DFT results

Task: estimate the r2SCAN+rVV10 result for rhombohedral Cl2 Ge1 Y2 (R-3m).
Answer: electron mass (in the ab plane) 0.25 m_e and electron mass (along c) 4.8 m_e

Q: What does r2SCAN give for tetragonal Cs2CaH4 (cesium calcium hydride) (I4/mmm)?
A: The electron mass (in the ab plane) is 0.48 m_e and the electron mass (along c) is 15 m_e.